r2SCAN+rVV10 predicts that a neutral Te vacancy in Li5InTe3 (P-3m1) has a total magnetic moment change ΔM upon vacancy formation of 0.00 μ_B.

r2SCAN+rVV10 predicts that GdAg₁₆Hg₇GaGe₇Te₁₆Se₁₆ (P2) has a formation enthalpy of -0.21 eV atom⁻¹.

r²SCAN gives Nb29Se6S4 (C2/m) a cell volume per atom of 18.9 Å³ per atom.

r²SCAN gives CaYPd₆B (R3̄m) a formation enthalpy of -0.80 eV atom⁻¹.